Calculated properties

* amorphous In-Ga-O with In:Ga = 1:1, interstitial H (charge 0; as a hydroxyl; nearest metals Ga at 2.4 Å, Ga at 2.6 Å, In at 2.7 Å, In at 2.8 Å and Ga at 2.8 Å): HSE06 on r2SCAN geometries (remark: not checked against measurements; a learned potential made the glass; this form is never the stable one in HSE06) overall ESR hyperfine broadening from In, Ga and H nuclei (standard deviation σ) 499.0 mT, standard deviation of the complete electron paramagnetic resonance line shape from hyperfine coupling to all indium, gallium and hydrogen nuclei but the single largest contributor 43.7 mT, PR_spin (fraction of cell, ≈180 atoms) 0.026
* reaction GeH2Br(g) + e⁻ → GeH2⁺(g, loosely bound complex) + Br(g) + 2e⁻: r2SCAN-D4//ωB97X-D3(BJ) (remark: not checked against measurements) 0 K thermochemical threshold energy 11.64 eV